At the PBEsol level, Co5InRhNi [#6] shows a formation energy from the elements of 0.13 eV atom⁻¹. According to HSE06, the (100) surface plane of Ag$_2$CaS$_4$Sn [I$\bar{4}$2m, tetragonal] (film thickness 15.3 Å) has a surface energy per unit area of 0.63 J m-2. At the r2SCAN level, the (001) surface plane of Co$_4$Ni$_5$ [I4/mmm, tetragonal] (film thickness 5.2 Å) shows an average nearest-neighbor distance ⟨d$_{NN}$⟩ of 2.427 Å, a slab thickness between the outermost nuclei of 3.441 Å and a smallest interatomic separation of 2.416 Å. According to BEEF-vdW, a neutral palladium-on-aluminum antisite defect ($\mathrm{Pd_{Al}}$) in Al$_3$LaPd$_2$ [P6/mmm, hexagonal] (36-atom supercell, referenced to the pure elements) (remark: doubtful: it includes the strain energy of another functional's geometry) has an E$_f$ of 0.01 eV.